CuFeO2 (No. 12), +2.4% biaxial strain in the (001) plane / PBEsol (remark: doubtful) / total energy per atom referenced to zero strain: 4.801 meV/atom
AuAg4CuSn4 (No. 6), -1% biaxial strain in the (001) plane / PBEsol / total energy per atom referenced to zero strain: 0.813 meV/atom / average in-plane stress (tensile positive): -0.456 GPa